Calculated properties

Compound	Space group	Method	Centroid of the Ba-projected phonon DOS [cm^-1]	Centroid of the Te-projected phonon DOS [cm^-1]	Centroid of the O-projected phonon DOS [cm^-1]
Ba$_{3}$Te$_{2}$O$_{9}$	R$\bar{3}$c	r²SCAN	91	245	415